First-principles data

Vashishta (force field) run on zinc-blende InP, +3.6% shear deformation between [110] and [001] finished: energy difference ΔE with respect to the unstrained lattice = 3.779 meV per atom, shearing stress = 1.328 GPa
Tersoff (force field) run on Ge5Si9 [C2], biaxially strained by +0.8% in the (001) plane finished: energy difference ΔE with respect to the unstrained lattice = 1.411 meV per atom, mean in-plane stress σ_∥ (positive = tensile) = 1.349 GPa
PET-OMat-S+D3(BJ) (machine-learned potential) run on ordered W0.25Mo0.75S2 [Pmm2], +1.8% shear deformation between [100] and [010] finished: energy difference ΔE with respect to the unstrained lattice = 0.237 meV per atom, shearing stress = 0.230 GPa
MACE-MPA-0 (machine-learned potential) run on LiFe6Ga4 [R-3m], -4.5% biaxial (0001) strain at constant perpendicular cell length finished: energy difference ΔE with respect to the unstrained lattice = 60.06 meV per atom, mean in-plane stress σ_∥ (positive = tensile) = -18.69 GPa
GGA-PBEsol run on K2TaNbO6 [Amm2], biaxially strained by +0.75% in the (001) plane finished: energy difference ΔE with respect to the unstrained lattice = 1.705 meV per atom, mean in-plane stress σ_∥ (positive = tensile) = 3.103 GPa
MACE-MPA-0+D3(BJ) (machine-learned potential) run on Li9P2N [R-3m], biaxially strained by +3% in the (10-10) plane finished: energy difference ΔE with respect to the unstrained lattice = 7.519 meV per atom, mean in-plane stress σ_∥ (positive = tensile) = 2.646 GPa
GGA-PBEsol run on ordered Mg0.5Zn0.5Se [R3m], +0.5% uniaxial strain parallel to [11-20] finished: energy difference ΔE with respect to the unstrained lattice = 0.108 meV per atom, σ (uniaxial, tension positive) = 0.286 GPa
GGA-PBE run on LuTiO3Cl [C2/m], biaxially strained by +0.8% in the (010) plane finished: energy difference ΔE with respect to the unstrained lattice = 0.742 meV per atom, mean in-plane stress σ_∥ (positive = tensile) = 1.216 GPa
PET-OMat-S (machine-learned potential) run on MnFePd3Co3 [P2/m], biaxially strained by +3% in the (010) plane finished: energy difference ΔE with respect to the unstrained lattice = 6.838 meV per atom, mean in-plane stress σ_∥ (positive = tensile) = 2.549 GPa
PET-MAD-S 1.6 (machine-learned potential) run on rutile TaO2, +1% biaxial (001) strain at constant perpendicular cell length finished: energy difference ΔE with respect to the unstrained lattice = 3.779 meV per atom, mean in-plane stress σ_∥ (positive = tensile) = 5.028 GPa
rVV10 run on WMo3Se4Te4 [Imm2], +2.25% biaxial strain in the (010) plane, other dimensions held (remark: doubtful) finished: energy difference ΔE with respect to the unstrained lattice = 12.11 meV per atom
PET-MAD-S 1.6 (machine-learned potential) run on tetragonal CaTiO3 perovskite, +0.75% uniaxial strain parallel to [100] finished: energy difference ΔE with respect to the unstrained lattice = 0.498 meV per atom, σ (uniaxial, tension positive) = 1.866 GPa
r²SCAN run on HfTiO4 [Pc], -0.75% uniaxial strain along [001] finished: energy difference ΔE with respect to the unstrained lattice = 0.698 meV per atom, σ (uniaxial, tension positive) = -2.527 GPa
r²SCAN+D4 run on cubic perovskite LaAlO3, biaxially strained by +1.6% in the (001) plane finished: energy difference ΔE with respect to the unstrained lattice = 6.396 meV per atom, mean in-plane stress σ_∥ (positive = tensile) = 6.079 GPa
PET-MAD-S 1.6+D3(BJ) (machine-learned potential) run on ordered Ga0.875Al0.125P [P3m1], biaxially strained by -3% in the (0001) plane finished: energy difference ΔE with respect to the unstrained lattice = 23.78 meV per atom, mean in-plane stress σ_∥ (positive = tensile) = -6.717 GPa
PET-OMat-S (machine-learned potential) run on NiPt3GeSi3 [Pm], -3.6% biaxial strain in the (010) plane finished: energy difference ΔE with respect to the unstrained lattice = 23.03 meV per atom, mean in-plane stress σ_∥ (positive = tensile) = -7.119 GPa
GGA-PBEsol run on In6P3As2Sb [P-4m2], -3.6% uniaxial strain parallel to [110] finished: energy difference ΔE with respect to the unstrained lattice = 5.244 meV per atom, σ (uniaxial, tension positive) = -1.619 GPa
RPBE run on 4H-Ge [P63/mmc], biaxially strained by -2.4% in the (0001) plane finished: energy difference ΔE with respect to the unstrained lattice = 13.13 meV per atom, mean in-plane stress σ_∥ (positive = tensile) = -3.629 GPa
GGA-PBE run on Ti3AlN [Pm-3m], +1.5% uniaxial strain parallel to [110] finished: energy difference ΔE with respect to the unstrained lattice = 0.845 meV per atom, σ (uniaxial, tension positive) = 1.286 GPa
GGA-PBE run on KNbO3 [Amm2], +2.25% shear strain between [100] and [010] finished: energy difference ΔE with respect to the unstrained lattice = 1.797 meV per atom, shearing stress = 1.909 GPa
rigid-ion Morse (force field) run on LiNbO3-type ZnTiO3 [R3c], +0.5% uniaxial strain parallel to [1-100] finished: energy difference ΔE with respect to the unstrained lattice = 0.223 meV per atom, σ (uniaxial, tension positive) = 1.423 GPa
GFN1-xTB (tight binding) run on ordered AlP0.75As0.25 [Cm], -2.4% uniaxial strain parallel to [010] finished: energy difference ΔE with respect to the unstrained lattice = 3.953 meV per atom, σ (uniaxial, tension positive) = -2.506 GPa
bond-order (force field) run on zinc-blende GaAs [F-43m], biaxially strained by +0.75% in the (110) plane finished: energy difference ΔE with respect to the unstrained lattice = 1.173 meV per atom, mean in-plane stress σ_∥ (positive = tensile) = 1.096 GPa
GGA-PBEsol run on ordered Mg0.5Zn0.5O [Pmc21], +2% uniaxial strain parallel to [100] finished: energy difference ΔE with respect to the unstrained lattice = 1.765 meV per atom, σ (uniaxial, tension positive) = 2.342 GPa
r²SCAN run on CsScMo2O8 [P-3m1], +0.5% uniaxial strain parallel to [1-100] finished: energy difference ΔE with respect to the unstrained lattice = 0.104 meV per atom, σ (uniaxial, tension positive) = 0.341 GPa
GGA-PBEsol run on LaYPt4Ga4 [P4mm], biaxially strained by -2% in the (001) plane finished: energy difference ΔE with respect to the unstrained lattice = 6.783 meV per atom, mean in-plane stress σ_∥ (positive = tensile) = -2.970 GPa
PET-MAD-S 1.6 (machine-learned potential) run on violarite (FeNi2S4) [Fd-3m], -0.5% biaxial strain in the (110) plane finished: energy difference ΔE with respect to the unstrained lattice = 0.501 meV per atom, mean in-plane stress σ_∥ (positive = tensile) = -1.140 GPa
GFN1-xTB (tight binding) run on Ti6CN5 [C2/m], biaxially strained by -3% in the (001) plane finished: energy difference ΔE with respect to the unstrained lattice = 21.00 meV per atom, mean in-plane stress σ_∥ (positive = tensile) = -13.08 GPa
WC run on ordered Ge0.5Si0.5O2 [Cmmm], +3% biaxial (001) strain at constant perpendicular cell length finished: energy difference ΔE with respect to the unstrained lattice = 23.24 meV per atom, mean in-plane stress σ_∥ (positive = tensile) = 13.30 GPa
GGA-PBE run on ZrSi2O6 [C222], -1% uniaxial strain along [100] finished: energy difference ΔE with respect to the unstrained lattice = 0.575 meV per atom, σ (uniaxial, tension positive) = -0.960 GPa
r²SCAN run on KCu2TaSe4 [Ama2], biaxially strained by -1% in the (010) plane finished: energy difference ΔE with respect to the unstrained lattice = 1.010 meV per atom, mean in-plane stress σ_∥ (positive = tensile) = -0.569 GPa
PET-OMat-S (machine-learned potential) run on MgBiVO5 [P21/c], biaxially strained by +0.8% in the (001) plane finished: energy difference ΔE with respect to the unstrained lattice = 0.733 meV per atom, mean in-plane stress σ_∥ (positive = tensile) = 0.998 GPa